{"compound": "CaSnS3", "space_group": "R-3", "method": "r2SCAN", "electrons per atom (filled shells, Sn 5s)": 1.2, "band centre from the valence band top (filled shells, Sn 5s) [eV]": -7.49, "electrons per atom (filled shells, Sn 5p)": 1.9, "electrons per atom (filled shells, S 3p)": 4.9, "band centre from the valence band top (filled shells, S 3p) [eV]": -1.55}
{"compound": "C5H8BrIN2OS", "space_group": "P-1", "method": "r²SCAN+rVV10", "electrons per atom (filled shells, N 2p)": 3.5, "band centre from the valence band top (filled shells, N 2p) [eV]": -6.21, "electrons per atom (filled shells, S 3p)": 4.0, "band centre from the valence band top (filled shells, S 3p) [eV]": -2.68, "electrons per atom (filled shells, I 5p)": 4.8, "band centre from the valence band top (filled shells, I 5p) [eV]": -1.53}